Calculated properties

crystal; system; method; remark; transition-state energy relative to the separated reactants [eV]; ΔE‡ shift of the TS level by the inhibitor (inhibited − uninhibited, best site on each) [eV]
bare Ru(0001); "reaction RuO4 → RuO3* + O* at a full inhibitor layer of butanal (bound by butanal → C4H7O* + ½ H2; 3.8 per nm²), less one molecule per cell,, 1.57 nm² cell"; rev-vdW-DF2//r²SCAN+rVV10; "not checked against measurements; from a constrained structure, not a true saddle; its electronic state is in doubt; the inhibitors move aside, over an unknown barrier"; -3.73; 0.81